{"formula": "tetragonal CuGa2Ni2", "sg": "P4/mbm, No. 127", "xc": "DFT-r2SCAN", "electrons per atom (filled shells, Ga 4p)": 2.5, "band centre from the Fermi level (filled shells, Ga 4p) [eV]": -4.19}
{"formula": "BiW2O2Cl8", "sg": "P-1", "xc": "r2SCAN+U+rVV10", "electrons per atom (filled shells, O 2p)": 4.8, "band centre from the valence band top (filled shells, O 2p) [eV]": -4.84, "electrons per atom (filled shells, Cl 3p)": 5.3, "band centre from the valence band top (filled shells, Cl 3p) [eV]": -3.37}
{"formula": "monoclinic Ag2Mg5Sc5", "sg": "C2/m, No. 12", "xc": "DFT-r2SCAN", "electrons per atom (filled shells, Sc 3d)": 2.1, "band centre from the Fermi level (filled shells, Sc 3d) [eV]": -1.11, "electrons per atom (filled shells, Ag 4d)": 9.7, "band centre from the Fermi level (filled shells, Ag 4d) [eV]": -5.61}
{"formula": "orthorhombic CuRaScSe3", "sg": "Cmcm, No. 63", "xc": "r2SCAN+rVV10", "electrons per atom (filled shells, Cu 3d)": 9.8, "band centre from the valence band top (filled shells, Cu 3d) [eV]": -2.11, "electrons per atom (filled shells, Sc 3d)": 1.7, "electrons per atom (filled shells, Se 4p)": 5.0, "band centre from the valence band top (filled shells, Se 4p) [eV]": -3.01}
{"formula": "orthorhombic La2RhSn4", "sg": "Amm2, No. 38", "xc": "DFT-r2SCAN", "electrons per atom (filled shells, La 5d)": 2.2, "band centre from the Fermi level (filled shells, La 5d) [eV]": -2.03, "electrons per atom (filled shells, La 4f)": 0.1, "band centre from the Fermi level (filled shells, La 4f) [eV]": -1.34, "electrons per atom (filled shells, Rh 4d)": 8.5, "band centre from the Fermi level (filled shells, Rh 4d) [eV]": -2.50}
{"formula": "rhombohedral Bi2MnO6Sn", "sg": "R3, No. 146", "xc": "r2SCAN+U", "electrons per atom (filled shells, Bi 6s)": 1.8, "band centre from the valence band top (filled shells, Bi 6s) [eV]": -9.21, "electrons per atom (filled shells, Bi 6p)": 1.4, "band centre from the valence band top (filled shells, Bi 6p) [eV]": -4.39, "electrons per atom (filled shells, Mn 3d)": 5.2, "band centre from the valence band top (filled shells, Mn 3d) [eV]": -2.29}
{"formula": "tetragonal B2Fe5SiW2", "sg": "P4/mbm, No. 127", "xc": "DFT-r2SCAN", "electrons per atom (filled shells, B 2p)": 2.7, "band centre from the Fermi level (filled shells, B 2p) [eV]": -4.92}
{"formula": "rhombohedral In2NiO6Ti", "sg": "R3, No. 146", "xc": "r2SCAN+U", "electrons per atom (filled shells, Ti 3d)": 1.9, "band centre from the valence band top (filled shells, Ti 3d) [eV]": -3.29, "electrons per atom (filled shells, O 2p)": 5.0, "band centre from the valence band top (filled shells, O 2p) [eV]": -2.46}
{"formula": "MnGeF6", "sg": "P21/c", "xc": "r2SCAN+U", "electrons per atom (filled shells, F 2p)": 5.6, "band centre from the valence band top (filled shells, F 2p) [eV]": -4.20}
{"formula": "TbFeSi", "sg": "P4/nmm", "xc": "DFT-r2SCAN", "electrons per atom (filled shells, Tb 5d)": 2.3, "band centre from the Fermi level (filled shells, Tb 5d) [eV]": -2.34, "electrons per atom (filled shells, Fe 3d)": 6.8, "band centre from the Fermi level (filled shells, Fe 3d) [eV]": -2.58, "electrons per atom (filled shells, Si 3p)": 3.2, "band centre from the Fermi level (filled shells, Si 3p) [eV]": -3.11}
{"formula": "orthorhombic La2PdPt2Sn3Y", "sg": "Amm2, No. 38", "xc": "DFT-r2SCAN", "electrons per atom (filled shells, Pd 4d)": 9.2, "band centre from the Fermi level (filled shells, Pd 4d) [eV]": -3.77, "electrons per atom (filled shells, Pt 5d)": 9.0, "band centre from the Fermi level (filled shells, Pt 5d) [eV]": -3.55, "electrons per atom (filled shells, Sn 5s)": 1.4, "band centre from the Fermi level (filled shells, Sn 5s) [eV]": -7.75}
{"formula": "triclinic H7IO10S", "sg": "P-1, No. 2", "xc": "r2SCAN+rVV10", "electrons per atom (filled shells, H 1s)": 0.3, "band centre from the valence band top (filled shells, H 1s) [eV]": -6.77, "electrons per atom (filled shells, S 3p)": 1.3, "band centre from the valence band top (filled shells, S 3p) [eV]": -6.09, "electrons per atom (filled shells, I 5p)": 1.6, "band centre from the valence band top (filled shells, I 5p) [eV]": -7.02}
{"formula": "rhombohedral CrPdRh2", "sg": "R-3m, No. 166", "xc": "DFT-r2SCAN", "electrons per atom (filled shells, Cr 3d)": 4.9, "band centre from the Fermi level (filled shells, Cr 3d) [eV]": -2.26, "electrons per atom (filled shells, Rh 4d)": 8.2, "band centre from the Fermi level (filled shells, Rh 4d) [eV]": -2.83, "electrons per atom (filled shells, Pd 4d)": 9.3, "band centre from the Fermi level (filled shells, Pd 4d) [eV]": -2.76}
{"formula": "tetragonal FeGa6La", "sg": "P4/mmm, No. 123", "xc": "DFT-r2SCAN", "electrons per atom (filled shells, La 5d)": 2.1, "band centre from the Fermi level (filled shells, La 5d) [eV]": -2.72, "electrons per atom (filled shells, La 4f)": 0.2, "band centre from the Fermi level (filled shells, La 4f) [eV]": -1.41, "electrons per atom (filled shells, Fe 3d)": 6.8, "band centre from the Fermi level (filled shells, Fe 3d) [eV]": -2.56}
{"formula": "Ca4Ir8P7", "sg": "P21/m", "xc": "DFT-r2SCAN", "electrons per atom (filled shells, Ir 5d)": 8.0, "band centre from the Fermi level (filled shells, Ir 5d) [eV]": -3.60, "electrons per atom (filled shells, P 3p)": 3.7, "band centre from the Fermi level (filled shells, P 3p) [eV]": -5.21}
{"formula": "orthorhombic Ru4Si2Zr", "sg": "Pnma, No. 62", "xc": "DFT-r2SCAN", "electrons per atom (filled shells, Zr 4d)": 2.9, "band centre from the Fermi level (filled shells, Zr 4d) [eV]": -3.10, "electrons per atom (filled shells, Ru 4d)": 7.4, "band centre from the Fermi level (filled shells, Ru 4d) [eV]": -3.11, "electrons per atom (filled shells, Si 3p)": 2.6, "band centre from the Fermi level (filled shells, Si 3p) [eV]": -4.65}
{"formula": "La5NiAg2", "sg": "Pbam", "xc": "DFT-r2SCAN", "electrons per atom (filled shells, La 5d)": 2.3, "band centre from the Fermi level (filled shells, La 5d) [eV]": -1.34, "electrons per atom (filled shells, La 4f)": 0.1, "band centre from the Fermi level (filled shells, La 4f) [eV]": -1.28, "electrons per atom (filled shells, Ni 3d)": 8.8, "band centre from the Fermi level (filled shells, Ni 3d) [eV]": -2.48}
{"formula": "cubic AsFeTa", "sg": "F-43m, No. 216", "xc": "DFT-r2SCAN", "electrons per atom (filled shells, Ta 5d)": 4.0, "band centre from the valence band top (filled shells, Ta 5d) [eV]": -2.49, "electrons per atom (filled shells, Fe 3d)": 7.1, "band centre from the valence band top (filled shells, Fe 3d) [eV]": -1.50, "electrons per atom (filled shells, As 4s)": 1.5, "band centre from the valence band top (filled shells, As 4s) [eV]": -12.12}
{"formula": "orthorhombic CGaTi3", "sg": "Cmcm, No. 63", "xc": "DFT-r2SCAN", "electrons per atom (filled shells, Ti 3d)": 2.8, "band centre from the Fermi level (filled shells, Ti 3d) [eV]": -1.87, "electrons per atom (filled shells, Ga 4s)": 1.2, "band centre from the Fermi level (filled shells, Ga 4s) [eV]": -6.64, "electrons per atom (filled shells, Ga 4p)": 2.6, "band centre from the Fermi level (filled shells, Ga 4p) [eV]": -2.24}
{"formula": "Hf7As2P2", "sg": "Imm2", "xc": "DFT-r2SCAN", "electrons per atom (filled shells, P 3p)": 3.6, "band centre from the Fermi level (filled shells, P 3p) [eV]": -4.53}
{"formula": "hexagonal CaIn2Pt3", "sg": "P6/mmm, No. 191", "xc": "DFT-r2SCAN", "electrons per atom (filled shells, Pt 5d)": 9.1, "band centre from the Fermi level (filled shells, Pt 5d) [eV]": -3.15, "electrons per atom (filled shells, In 5s)": 1.2, "band centre from the Fermi level (filled shells, In 5s) [eV]": -6.43, "electrons per atom (filled shells, In 5p)": 2.4, "band centre from the Fermi level (filled shells, In 5p) [eV]": -3.65}
{"formula": "tetragonal Co4Cu10MnS20Sn5", "sg": "I-4, No. 82", "xc": "DFT-r2SCAN", "electrons per atom (filled shells, Cu 3d)": 9.7, "band centre from the valence band top (filled shells, Cu 3d) [eV]": -1.83, "electrons per atom (filled shells, Co 3d)": 7.5, "band centre from the valence band top (filled shells, Co 3d) [eV]": -2.66, "electrons per atom (filled shells, Mn 3d)": 5.3, "band centre from the valence band top (filled shells, Mn 3d) [eV]": -3.03}
{"formula": "orthorhombic Cl4CrLi", "sg": "Imma, No. 74", "xc": "r2SCAN+U", "electrons per atom (filled shells, Cr 3d)": 4.4, "band centre from the valence band top (filled shells, Cr 3d) [eV]": -2.57, "electrons per atom (filled shells, Cl 3p)": 5.5, "band centre from the valence band top (filled shells, Cl 3p) [eV]": -2.30}
{"formula": "monoclinic Cl5SnTlZn", "sg": "C2/c, No. 15", "xc": "r2SCAN+rVV10", "electrons per atom (filled shells, Tl 6s)": 2.0, "band centre from the valence band top (filled shells, Tl 6s) [eV]": -3.69, "electrons per atom (filled shells, Tl 6p)": 0.7, "electrons per atom (filled shells, Zn 3d)": 10, "band centre from the valence band top (filled shells, Zn 3d) [eV]": -6.30, "electrons per atom (filled shells, Sn 5s)": 2.0}
{"formula": "tetragonal BaRu2Sb2", "sg": "I4/mmm, No. 139", "xc": "r2SCAN+rVV10", "electrons per atom (filled shells, Sb 5p)": 3.5, "band centre from the Fermi level (filled shells, Sb 5p) [eV]": -3.74}
{"formula": "tetragonal Ca2Ga2Rh5Sb", "sg": "P4/mbm, No. 127", "xc": "DFT-r2SCAN", "electrons per atom (filled shells, Rh 4d)": 8.6, "band centre from the Fermi level (filled shells, Rh 4d) [eV]": -2.10, "electrons per atom (filled shells, Ga 4s)": 1.2, "band centre from the Fermi level (filled shells, Ga 4s) [eV]": -7.12, "electrons per atom (filled shells, Ga 4p)": 2.2, "band centre from the Fermi level (filled shells, Ga 4p) [eV]": -3.10}
{"formula": "monoclinic Pd6SbSr2", "sg": "C2/m, No. 12", "xc": "DFT-r2SCAN", "electrons per atom (filled shells, Pd 4d)": 9.5, "band centre from the Fermi level (filled shells, Pd 4d) [eV]": -2.71, "electrons per atom (filled shells, Sb 5s)": 1.6, "band centre from the Fermi level (filled shells, Sb 5s) [eV]": -10.31, "electrons per atom (filled shells, Sb 5p)": 3.5, "band centre from the Fermi level (filled shells, Sb 5p) [eV]": -4.07}
{"formula": "Cm6IrCl11", "sg": "C2/m", "xc": "r2SCAN+rVV10", "electrons per atom (filled shells, Cm 6d)": 1.6, "band centre from the valence band top (filled shells, Cm 6d) [eV]": -3.90, "electrons per atom (filled shells, Cm 5f)": 7.2, "band centre from the valence band top (filled shells, Cm 5f) [eV]": -4.14, "electrons per atom (filled shells, Ir 5d)": 7.8, "band centre from the valence band top (filled shells, Ir 5d) [eV]": -2.76}
{"formula": "orthorhombic Ga3Sc2Zn", "sg": "Fmmm, No. 69", "xc": "DFT-r2SCAN", "electrons per atom (filled shells, Sc 3d)": 2.0, "band centre from the Fermi level (filled shells, Sc 3d) [eV]": -1.81, "electrons per atom (filled shells, Zn 3d)": 9.9, "band centre from the Fermi level (filled shells, Zn 3d) [eV]": -7.76, "electrons per atom (filled shells, Ga 4s)": 1.1, "band centre from the Fermi level (filled shells, Ga 4s) [eV]": -7.22}
{"formula": "rhombohedral AuCTaTi", "sg": "R3m, No. 160", "xc": "DFT-r2SCAN", "electrons per atom (filled shells, Ti 3d)": 2.8, "band centre from the Fermi level (filled shells, Ti 3d) [eV]": -2.52, "electrons per atom (filled shells, Ta 5d)": 3.9, "band centre from the Fermi level (filled shells, Ta 5d) [eV]": -3.51, "electrons per atom (filled shells, Au 5d)": 9.6, "band centre from the Fermi level (filled shells, Au 5d) [eV]": -4.90}
{"formula": "orthorhombic In4Sc3Y", "sg": "Pmma, No. 51", "xc": "DFT-r2SCAN", "electrons per atom (filled shells, Y 4d)": 2.3, "band centre from the Fermi level (filled shells, Y 4d) [eV]": -2.06, "electrons per atom (filled shells, Sc 3d)": 1.9, "band centre from the Fermi level (filled shells, Sc 3d) [eV]": -1.51, "electrons per atom (filled shells, In 5s)": 1.2, "band centre from the Fermi level (filled shells, In 5s) [eV]": -6.02}
{"formula": "monoclinic AlNaP", "sg": "C2/m, No. 12", "xc": "DFT-r2SCAN", "electrons per atom (filled shells, Al 3p)": 1.9, "electrons per atom (filled shells, P 3p)": 4.2, "band centre from the valence band top (filled shells, P 3p) [eV]": -3.15}